Q: What does PET-OMat-S (machine-learned potential) give for YAlSi2 (P-3m1)?
A: The elastic stiffness constant C44 is 50.84 GPa, the Hill-averaged Poisson ratio is 0.291, the longitudinal sound velocity v_l (polycrystalline) is 6.013 km s⁻¹, the polycrystalline transverse sound velocity is 3.263 km s⁻¹ and the Θ_D (elastic) is 401.3 K.